Calculated properties

Calculations on orthorhombic CsRbLi₂Zn₂O₄ [C222] (+1% strain applied along the [001] axis) with r2SCAN yield a longest center-to-vertex distance in the Cs coordination polyhedron of 3.842 angstrom and a strain averaged over the two transverse directions of -0.215 %.
Calculations on black orthorhombic CsPbI₃ (biaxially strained by +0.5% in the (001) plane) with HSE06 yield a longest center-to-vertex distance in the Cs coordination polyhedron of 4.516 angstrom and a perpendicular strain ε⊥ along the (001) normal of -0.438 %.
With HSE06, we obtain for monoclinic CsKAgSb [P2₁/m] (biaxially strained by -2.4% in the (001) plane) a longest center-to-vertex distance in the Cs coordination polyhedron of 4.176 angstrom and a perpendicular strain ε⊥ along the (001) normal of 3.153 %.
Calculations on orthorhombic Cs₃H₂F [Immm] (biaxially strained by +1.5% in the (001) plane) with r2SCAN yield a longest center-to-vertex distance in the Cs coordination polyhedron of 3.203 angstrom and a perpendicular strain ε⊥ along the (001) normal of -1.017 %.
With r2SCAN, we obtain for CsCoS2 [Immm] (-3.6% uniaxial strain along [001]) a longest center-to-vertex distance in the Cs coordination polyhedron of 4.350 angstrom and a strain averaged over the two transverse directions of 0.669 %.
With HSE06, we obtain for orthorhombic Cs₂AuCl [Cmcm] a longest center-to-vertex distance in the Cs coordination polyhedron of 3.668 angstrom.
Calculations on orthorhombic Cs₄Cu₃Ag [Pmm2] (biaxially strained by +1% in the (001) plane) with r2SCAN yield a longest center-to-vertex distance in the Cs coordination polyhedron of 3.955 angstrom and a perpendicular strain ε⊥ along the (001) normal of -1.309 %.
With HSE06, we obtain for CsRbAu2O4 [Amm2] a longest center-to-vertex distance in the Cs coordination polyhedron of 3.144 angstrom.
Calculations on monoclinic CsAlS₂ [C2/c] (+1.6% strain applied along the [010] axis) with r2SCAN yield a longest center-to-vertex distance in the Cs coordination polyhedron of 3.797 angstrom and a strain averaged over the two transverse directions of -0.382 %.
Calculations on CsRb2MgBr5 [Immm] (-1.5% biaxial strain in the (100) plane) with r2SCAN yield a longest center-to-vertex distance in the Cs coordination polyhedron of 3.911 angstrom and a perpendicular strain ε⊥ along the (100) normal of 0.854 %.
With r2SCAN, we obtain for monoclinic CsBeBrCl₂ [Cc] (-2.4% strain applied along the [100] axis) a longest center-to-vertex distance in the Cs coordination polyhedron of 3.655 angstrom and a strain averaged over the two transverse directions of 0.387 %.
Calculations on orthorhombic CsInBr₃ [Imm2] with r2SCAN yield a longest center-to-vertex distance in the Cs coordination polyhedron of 3.895 angstrom.
Calculations on monoclinic CsBiN [C2/m] (biaxially strained by -1% in the (010) plane) with r2SCAN yield a longest center-to-vertex distance in the Cs coordination polyhedron of 3.255 angstrom and a perpendicular strain ε⊥ along the (010) normal of 0.809 %.
Calculations on orthorhombic CsAlSeS [Ama2] (-0.5% strain applied along the [001] axis) with r2SCAN yield a longest center-to-vertex distance in the Cs coordination polyhedron of 4.365 angstrom and a strain averaged over the two transverse directions of 0.130 %.
Calculations on orthorhombic Cs₂H₂FCl₃ [Fmm2] (+2.4% strain applied along the [100] axis) with r2SCAN yield a longest center-to-vertex distance in the Cs coordination polyhedron of 3.559 angstrom and a strain averaged over the two transverse directions of -0.642 %.
With HSE06, we obtain for orthorhombic Cs₂Sn₂Cl₅I [Amm2] (biaxially strained by -2% in the (001) plane) a longest center-to-vertex distance in the Cs coordination polyhedron of 3.916 angstrom and a perpendicular strain ε⊥ along the (001) normal of 1.150 %.